Computed values

Q: What does r2SCAN+rVV10//rev-vdW-DF2 give for the reaction H2* → 2 H* on Ru(0001) precovered with 2.9 tmm per nm² (1.02 nm² cell, tmm: trimethylenemethane) (remark: the same calculation in rev-vdW-DF2 missed its lab check on clean surfaces' barriers)?
A: The E_a of the reverse step, with the products adsorbed apart as the reference is 0.65 eV, the energy of the activated complex relative to the reactant in the gas phase is -0.40 eV and the transition-state destabilisation relative to the clean surface, both energies referenced to the gas (positive = less stable) is 0.27 eV.

Q: What does r2SCAN+rVV10 give for a ferroelectric o-phase (Pca21) Hf0.5Zr0.5O2 (001) layer between two grounded O-terminated IrO2 (100) contacts (8 cation planes thick, ordered alloy, rutile IrO2 strained to fit the film, abrupt single-domain model, polarization counted from cubic fluorite, polarized from bottom to top, with one O vacancy in the outermost layer at the bottom interface, one per 79 Å², neutral cell, planes counted from the interface that the polarization points away from) (remark: not checked against measurements; the film became distorted at an interface)?
A: The N(E_F) in cation plane 7 is 0.0028 per eV per cation and the N(E_F) in cation plane 8 is 0.048 per eV per cation.

Task: estimate the rev-vdW-DF2//r2SCAN+rVV10 result for Si(OEt)4 adsorbed on bare amorphous InGaZnO4 (coverage 0.86 per nm², reacted: split into SiC6H15O3 (on O and Zn) and C2H5O (on Zn), 1 Si-O bond opened) (remark: not checked against measurements; one small patch, and a learned potential made the glass; other products may be lower).
Answer: reactive chemisorption energy, gas-phase reference (negative = exothermic) -2.52 eV

Q: What does transition-state theory on rev-vdW-DF2//r2SCAN+rVV10 (no better than guessing on published processes) give for the initial uptake of AsH3 with no inhibitor on bare Si(100), with buckled dimers (p(2×2)) versus methylated amorphous SiO2 (a model of SiOCH), with 2.8 Si-CH3 and 1.4 OH per nm² (precursor partial pressure 10 Pa) (remark: this method missed its lab check on sticking probabilities; first steps on ideal surfaces, not a film's selectivity; one patch of a glass that a learned potential made; the limits are for a further step that takes 1 s or no time; the slab may have a lower form; this approach missed its lab check on selectivity)?
A: The lower bound on log10 of the ratio of the uptake rate on bare Si to that on SiOCH at 400 °C is 17.5, the lower bound on log10 of the ratio of the uptake rate on bare Si to that on SiOCH at 500 °C is 13.6, the lower bound on log10 of the ratio of the uptake rate on bare Si to that on SiOCH at 600 °C is 10.6, the log₁₀ of the bare Si to SiOCH uptake-rate ratio at 400 °C (upper limit) is 19.2, the log₁₀ of the bare Si to SiOCH uptake-rate ratio at 500 °C (upper limit) is 17.1 and the log₁₀ of the bare Si to SiOCH uptake-rate ratio at 600 °C (upper limit) is 15.4.

Task: estimate the PBE0-D3(BJ) result for the gas-phase reaction [Ga(OEt)]2 → 2 Ga(OEt) (remark: not checked against measurements).
Answer: ΔH_298K of dissociation 121.3 kJ mol⁻¹ and reaction entropy at 298 K and 1 bar 186 J/(mol K)

Task: estimate the ωB97M-V/C-PCM//B3LYP-D4 result for the aqueous cleavage of the Si-Si bond of Si(SiH3)(PH2)(OH)-SiH3 (a cluster model of silicon with phosphorus) by HF (3 additional explicit H₂O, etchant at 1 mol L⁻¹, associative reaction path) (remark: this method missed its lab check; the change with temperature is unreliable).
Answer: per-bond log10 TST rate (rate in s⁻¹) for 1 M etchant at T = 80 °C -3.8

Q: What does HSE give for Sn on Ga's site next to a vacancy of Ga in wurtzite GaN (P63mc) (charge -1, spin 1/2, about C1 symmetry, nucleus: N with 4 Ga at 1.94 to 1.96 Å, 2.97 Å from the atom with the most spin, the higher in isotropic coupling's size of 2 such)?
A: The ¹⁴N Fermi contact hyperfine constant is 5.12 MHz, the ¹⁴N anisotropic hyperfine constant b (A∥ = a + 2b) is 2.07 MHz, the C_Q(¹⁴N) is -0.05 MHz, the Voronoi atomic spin population ρ is 0.036 electrons, the spin-up minus spin-down s occupation in the atom's PAW sphere is 0.002 electrons and the p contribution to the site's PAW-sphere spin magnetisation is 0.026 electrons.

Q: What does r2SCAN+rVV10 give for Ni_2 on clean InP(110) (lowest energy found, reactions with the surface allowed) (remark: an atom lies within the surface; it reacts with the surface, and a lower structure may well be missing)?
A: The shortest Ni-Ni distance in the cluster is 2.40 Å, the d_min(P_surf) is 2.15 Å, the q_B(cluster) is 0.10 e, the total Hirshfeld spin moment of the cluster is 0.0 μ_B and the E_adh (vs. isolated cluster at its as-adsorbed geometry, positive if bound) is 6.71 eV.

Q: What does r2SCAN+rVV10 give for SiMe4 adsorbed on Si(100)-(2×1), with one F on each dimer atom (intact molecule, surface coverage 0.85 nm^-2)?
A: The shortest adsorbate-surface H(ads)···F(surf) contact (non-bonded) is 2.50 Å.

Q: What does r²SCAN give for a substitutional W impurity at the Al site (W_Al) in B2 nickel monoaluminide (remark: not checked against measurements)?
A: The elastic dipole P, with P_ij = P δ_ij (positive for expansion of the host) is 5.5 eV.

Task: estimate the LAK + Boltzmann transport with a constant mean free path result for TlTi2C MAX phase (r²SCAN geometry) (remark: the same calculation in r2SCAN missed its lab check; so anisotropic that a polycrystal's value can lie far from the mean).
Answer: apparent carrier conc. n_Hall at 295 K (from magnitude of avg. R_H) 1.91 ×10²² cm⁻³ and Hall mobility μ_H at 295 K per nanometer of mean free path 1.59 cm2/V·s

Task: estimate the r2SCAN+rVV10 result for centrosymmetric orthorhombic (Pbcn) HfO2 with Sn dopants on 18.8% of the metal sites (zero stress, one Hf26Sn6O64 special quasirandom structure (SQS)).
Answer: ECN of Sn 5.9, mean bond length around Sn 2.067 Å, ECN of Hf 5.8, mean bond length around Hf 2.080 Å, ECN of O 2.9 and mean bond length around O 2.078 Å

Q: What does HSE06 (partly with r2SCAN force constants) + T-matrix and Boltzmann transport give for a substitutional In impurity at the Ge site (In_Ge) in zinc-blende Ge0.5Si0.5 (F-43m) (modeled as ordered, charge state q = -1, no phonon scattering by electrons or holes) (remark: the same calculation in r2SCAN missed its lab check on dopants that give free carriers; the real, disordered material conducts heat much less well)?
A: The phonon thermal conductivity at room temperature and a defect density of 1 × 10¹⁷ cm⁻³ is 132 W/(m·K), the lattice thermal conductivity (LTC) with 1 × 10^18 defects/cm^3 at room temperature is 129 W/(m·K), the κ_ph (T = 300 K, n_def = 1 × 10¹⁹ cm⁻³) is 109 W/(m·K), the lattice thermal conductivity (LTC) with 1 × 10^20 defects/cm^3 at room temperature is 63.6 W/(m·K) and the lattice thermal conductivity at room temperature for a defect concentration of 1 × 10²¹ cm⁻³ is 27.0 W/(m·K).

Task: estimate the LC-ωPBE-D3(BJ)/SMD//B3LYP-D4 result for the aqueous cleavage of the Si-N bond of Si(NHSiH3)2F-NHSiH3 (a cluster model of silicon nitride) by HO2⁻ (keeping its O-O bond) (3 further explicit waters, etchant at 1 mol/L, associative path) (remark: this method missed its lab check; the change with temperature is unreliable; ωB97M-V's Si-N barriers are far below those from measured etch rates).
Answer: per-bond log10 TST rate (rate in s⁻¹) for 1 M etchant at T = 80 °C 5.8

Q: What does r2SCAN+rVV10 with HSE06 band edges give for an interstitial N atom (N_i) in 2H-tungsten disulphide (P63/mmc) (μ_i = μ_i(pure element) for every species) (remark: a lower state may be missing; not checked against measurements)?
A: The defect formation energy at mid-gap is 2.49 eV and the most stable charge state with the Fermi level at midgap is -1 e.

Task: estimate the ωB97X-D3(BJ) result for the reactant complex of the gas-phase reaction Si(CH3)2(N(CH3)2)2 + Si(OH)(OSiH3)3 → Si(CH3)2(N(CH3)2)(OSi(OSiH3)3) + HN(CH3)2 (singlet; second reactant: a molecular model of a lone silanol; surface modeled: silica).
Answer: r(Si–N) of the scissile bond 1.77 Å, Mayer bond order of the Si–N bond broken in the reaction 0.91, r(H–O) of the scissile bond 1.00 Å, Mayer bond order of the H–O bond broken in the reaction 0.84, Si–O distance (bond formed in the reaction) 3.73 Å and Si–O Mayer BO (bond made in the reaction) 0.00

Q: What does one-shot HSE06 on r2SCAN+rVV10 orbitals and geometries give for a free-standing (100) film of 6 cation layers cut from rutile (P42/mnm) TiO2 (2×2 cell, with 5 H2O taken up on each face per 54 Å² cell) (remark: not checked against measurements; some molecules are loosely bound and turn easily; sensitive to the arrangement of H; one-shot gaps come out too wide in this compound; the k-mesh can miss a band edge)?
A: The E_ea relative to the bulk conduction-band edge (mean of both sides) is 3.17 eV.

Task: estimate the r²SCAN result for an O atom (bonded to 1 In and 2 Zn; 3.56 Å from the defect) at interstitial H (charge -1; as H on metal; nearest metals Zn at 1.7 Å, Zn at 1.7 Å, Zn at 2.9 Å, In at 2.9 Å and Zn at 3.1 Å) in amorphous ternary oxide containing indium and zinc in a mole ratio of 1 to 3 (remark: such values missed their lab check; a learned potential made the glass; usually not the lowest form at this charge).
Answer: ¹⁷O QCC (C_Q) 3.71 MHz and EFG asymmetry parameter η 0.73

Task: estimate the RPBE on rescaled r2SCAN geometries result for a free-standing 0.49 nm thick (100) film of Ni2Si (Pnma) (12 atomic layers, both faces Ni-terminated and cut 0.63 Å above the next Ni layer) (remark: this method missed its lab check on elements' work functions).
Answer: WF 4.66 eV

Task: estimate the rev-vdW-DF2 result for RuCp2 adsorbed on bare CoSi2(111), ending in a Si-Co-Si trilayer (intact molecule, surface coverage 0.91 nm^-2) (remark: not checked against measurements).
Answer: E_ad (negative values indicate attraction to the surface) -0.58 eV

Q: What does r2SCAN-D4//ωB97X-D3(BJ) give for the reactant complex (RC) for the addition reaction MoOF4 + N2H4 → Mo(NH2NH)(OH)F4 in the gas phase (multiplicity: singlet) (remark: not checked against measurements)?
A: The H_rel (298 K, separated reactants as zero) is -71.1 kJ mol⁻¹.

Q: What does ωB97X-D3(BJ) give for the activated complex in the gas-phase protolytic reaction between MoO2Cl2 and CH3OH that yields MoO2(CH3O)Cl and HCl (singlet pathway)?
A: The Mo-Cl distance (breaking bond) is 2.76 Å, the breaking-bond Mo-Cl MBO is 0.44, the H-O distance (breaking bond) is 1.30 Å, the breaking-bond H-O MBO is 0.30, the length of the forming Mo–O bond is 1.98 Å and the Mayer bond order of the forming Mo-O bond is 0.63.

Task: estimate the r²SCAN result for interstitial Zr in Al3Zr (I4/mmm) (D023 structure) (remark: another form may be the real one).
Answer: point-defect relaxation volume from a 200-site supercell calculation 29.2 Å³ and separation between the defect atom and its nearest Al neighbour 2.60 Å

Task: estimate the B2GP-PLYP-D3(BJ)//ωB97X-D3(BJ) result for the gas-phase dissociative ionization e⁻ + BH(NHMe)2 → BH(NHMe)⁺ + NHMe + 2 e⁻ (remark: not checked against measurements).
Answer: E_th (thermochemical, 0 K) 11.77 eV

Task: estimate the transition-state theory on r2SCAN+rVV10 with PBEsol's prefactor result for a single W adatom at a triangular-microfacet step edge (B step) on the (111) face of Pt (remark: this method missed its lab check on barriers; the adatom is metastable, as it's lower once it enters or rearranges the surface; the slab's magnetism may be an artefact; the prefactor is assumed, and may be tenfold off).
Answer: single-path rate of adatom descent at the step via atomic exchange at 25 °C 5.1e+09 s⁻¹, single-path rate of adatom descent at the step via atomic exchange at 100 °C 2e+10 s⁻¹ and single-path rate of adatom descent at the step via atomic exchange at 250 °C 9.1e+10 s⁻¹

Task: estimate the transition-state theory on rev-vdW-DF2//r2SCAN+rVV10 result for Mo(CO)6 adsorbed on a full inhibitor layer of aniline (bound by aniline → C6H6N* + ½ H2; 2.0 per nm²), less one molecule per cell, on bare W(110) (1.48 nm² cell, gas at 10 Pa) (remark: not checked against measurements; the adsorbed molecule has taken so much charge that it has all but reacted; with estimated vibrations).
Answer: log₁₀ of the equilibrium fractional surface coverage of the undissociated molecule at 250 °C, reactions excluded 0.0

Task: estimate the r²SCAN result for an O atom (bonded to 2 In and 2 Zn; 3.62 Å from the defect) at an O vacancy (charge 0; the missing O was bonded to 4 In; nearest metals In at 1.8 Å, In at 2.0 Å, In at 2.8 Å, In at 2.8 Å and In at 3.7 Å) in amorphous In-Zn oxide (In:Zn = 5:1) (remark: such values missed their lab check; a learned potential made the glass; the structure isn't a minimum in HSE06; it may ionize in a larger cell; includes a lasting rearrangement of the glass).
Answer: ¹⁷O QCC (C_Q) -3.54 MHz and EFG asymmetry parameter η 0.77

Q: What does r2SCAN+rVV10+SOC give for Mg_In in free-standing monolayer InSe (remark: such values missed their lab check)?
A: The (+1/0) CTL above the VBM is 0.27 eV, the (+1/0) CTL below the CBM is 1.78 eV, the ε(+1/0) vs. vacuum is -5.97 eV, the (0/-1) CTL above the VBM is 0.89 eV, the (0/-1) CTL below the CBM is 1.16 eV and the ε(0/-1) vs. vacuum is -5.35 eV.

Q: What does B2GP-PLYP-D3(BJ)//ωB97X-D3(BJ) give for the gas-phase dissociative ionization e⁻ + AlBr3(PMe3) → AlBr3 + PMe3⁺ + 2 e⁻ (remark: not checked against measurements)?
A: The E_th (thermochemical, 0 K) is 9.37 eV.

Q: What does ωB97M-V//ωB97X-D3(BJ) give for H⁻ formation from gas-phase MoHF4⁻ by neutral loss of MoF4 (remark: not checked against measurements)?
A: The ΔE of dissociation at 0 K is 4.19 eV.

Task: estimate the r2SCAN-D4//ωB97X-D3(BJ) result for the gas-phase dissociation AuMe(PH3) → Au(PH3) + CH3 (remark: not checked against measurements).
Answer: bond dissociation energy at 0 K 3.04 eV

Q: What does ωB97M-V//r2SCAN+rVV10 give for CF4 on clean Cu2O(111) (intact molecule, surface coverage 0.81 nm^-2) (remark: not checked against measurements; the surface is metastable, as it has a lower form)?
A: The E_ad (negative values indicate attraction to the surface) is -0.24 eV.